Computed values

Formula & Symmetry & Case & Theory & Remark & ⁴⁷Ti anisotropic hyperfine coupling b (A∥ = a + 2b) [MHz] \\
\hline
monoclinic HfO2 & P21/c & Ti on Hf's site next to a vacancy of O, charge 0, spin 1, on the O site with 3 Hf at a mean 2.08 Å, about C1 symmetry, nucleus: Ti with 6 O at 2.04 to 2.26 Å, part of the defect and with the most spin & r2SCAN on HSE06 geometries & transition-metal guests' couplings missed their lab check; the orbital term is left out, and may be large; in a test radical the isotropic part was over 25% off the all-electron value & 7.42 \\